First-principles data

[r²SCAN] hexagonal Tm₆AuBi₂ (P-62m): shear modulus of elasticity = 33 GPa, Young's modulus of elasticity = 84 GPa
[r²SCAN] marcasite lithium superoxide (Pnnm): shear modulus of elasticity = 37.7 GPa, Young's modulus of elasticity = 92 GPa
[r²SCAN] VRe (Pm-3m): shear modulus of elasticity = 154 GPa, Young's modulus of elasticity = 395 GPa
[PBE] cubic AlCrF₆ (Fm-3m): shear modulus of elasticity = 62 GPa, Young's modulus of elasticity = 158 GPa
[PBE] trigonal LuSF (P-3m1): shear modulus of elasticity = 39 GPa, Young's modulus of elasticity = 100 GPa
[r²SCAN+rVV10] tetragonal PbHgF₄ (I4₁/amd): shear modulus of elasticity = 14 GPa, Young's modulus of elasticity = 40 GPa
[r²SCAN+rVV10] monoclinic lanthanum metaborate (C2/c), no spin: shear modulus of elasticity = 57.7 GPa, Young's modulus of elasticity = 151 GPa
[r²SCAN] tetragonal Zr₄NiGa (I422): shear modulus of elasticity = 21 GPa, Young's modulus of elasticity = 60 GPa
[r²SCAN] tetragonal CaLaAlO₄ (I4mm): shear modulus of elasticity = 90 GPa, Young's modulus of elasticity = 230 GPa
[r²SCAN+rVV10] Gd3LuS6 (Pmma): shear modulus of elasticity = 25 GPa, Young's modulus of elasticity = 68 GPa
[r²SCAN+rVV10] KSO4 (P-1): shear modulus of elasticity = 13 GPa, Young's modulus of elasticity = 34 GPa
[r²SCAN] orthorhombic PtSn₄ (Ccce): shear modulus of elasticity = 37 GPa, Young's modulus of elasticity = 94 GPa
[r²SCAN] orthorhombic Nb₂Ni₂In (Cmmm), no spin: shear modulus of elasticity = 71 GPa, Young's modulus of elasticity = 187 GPa
[r²SCAN] ScFe2B2 (I4/mmm): shear modulus of elasticity = 75 GPa, Young's modulus of elasticity = 202 GPa
[r²SCAN] EuIr2GeAs (P4/nmm): shear modulus of elasticity = 63 GPa, Young's modulus of elasticity = 158 GPa
[PBE] rhombohedral barium hexafluorosilicate (R-3m): shear modulus of elasticity = 22 GPa, Young's modulus of elasticity = 57 GPa
[r²SCAN+rVV10] Ti3W2O11Cl2 (P21): shear modulus of elasticity = 36 GPa, Young's modulus of elasticity = 88 GPa
[r²SCAN] monoclinic Sc₂RuSi₂ (C2/m): shear modulus of elasticity = 76 GPa, Young's modulus of elasticity = 190 GPa
[PBE] tetragonal MgHf₂Ga₂ (P4/mbm): shear modulus of elasticity = 67 GPa, Young's modulus of elasticity = 165 GPa
[PBE] tetragonal LiZr₂Si₂ (P4/mbm): shear modulus of elasticity = 78 GPa, Young's modulus of elasticity = 189 GPa
[r²SCAN+rVV10] monoclinic Rb₂NaAu₃Bi₂ (P2₁/m): shear modulus of elasticity = 9 GPa, Young's modulus of elasticity = 24 GPa
[r²SCAN+rVV10] trigonal TlLuZr₃S₈ (P-3m1): shear modulus of elasticity = 17 GPa, Young's modulus of elasticity = 43 GPa
[r²SCAN] hexagonal LiYSn (P6₃/mmc): shear modulus of elasticity = 40 GPa, Young's modulus of elasticity = 96 GPa
[r²SCAN] cubic Pt₃Al: shear modulus of elasticity = 101 GPa, Young's modulus of elasticity = 266 GPa